1. Ca3Mg2Sb2Te2 (R-3m): r2SCAN ε_elec from r2SCAN 7.23
2. AlScMg2O5 (P6_3/mmc): r2SCAN ε_elec from r2SCAN 3.25
3. hafnium oxysulfide (P2_13): r2SCAN ε_elec from r2SCAN 6.56
4. TiLaCsO4 (Pnma): r2SCAN ε_elec from r2SCAN 3.99